Calculated properties

non-crystalline Al28Cu9Si21Zr42 was studied in DFT-r2SCAN (remark: a learned potential made the glass), where its density equals 5.276 g/cm^3, its CN_avg equals 11.81, its average bond length equals 2.936 angstrom and its formation energy equals -0.467 eV per atom.